When As1 La2 Li1 O6 (C2/m, monoclinic) is calculated with r2SCAN meta-GGA, the 4p-projected electron count per As site in the occupied bands is 1.1, the barycentre of the filled part of the As 4p band referenced to the valence band edge Ev is -4.95 eV, the 2p-projected electron count per O site in the occupied bands is 4.9 and the barycentre of the filled part of the O 2p band referenced to the valence band edge Ev is -2.02 eV.
When strontium zinc indium germanide (Sr2Zn4InGe3) (P-4m2, tetragonal) is calculated with r2SCAN meta-GGA, the 3d-projected electron count per Zn site in the occupied bands is 10, the EF-referenced center of mass of the occupied Zn 3d partial DOS is -7.75 eV, the 5s-projected electron count per In site in the occupied bands is 1.5, the EF-referenced center of mass of the occupied In 5s partial DOS is -5.58 eV, the 5p-projected electron count per In site in the occupied bands is 2.7 and the EF-referenced center of mass of the occupied In 5p partial DOS is -3.10 eV.
We ran r2SCAN meta-GGA on intermetallic NbNiRhPt (I-4m2, tetragonal) and found that its 4d-projected electron count per Nb site in the occupied bands is 4.1, its EF-referenced center of mass of the occupied Nb 4d partial DOS is -3.18 eV, its 3d-projected electron count per Ni site in the occupied bands is 8.8, its EF-referenced center of mass of the occupied Ni 3d partial DOS is -1.60 eV, its 4d-projected electron count per Rh site in the occupied bands is 8.3 and its EF-referenced center of mass of the occupied Rh 4d partial DOS is -2.83 eV.
When intermetallic ScNi12Sn3 (P4/mmm, tetragonal) is calculated with r2SCAN meta-GGA, the 3d-projected electron count per Sc site in the occupied bands is 2.1, the EF-referenced center of mass of the occupied Sc 3d partial DOS is -2.50 eV, the 3d-projected electron count per Ni site in the occupied bands is 8.9, the EF-referenced center of mass of the occupied Ni 3d partial DOS is -1.79 eV, the 5s-projected electron count per Sn site in the occupied bands is 1.5 and the EF-referenced center of mass of the occupied Sn 5s partial DOS is -8.55 eV.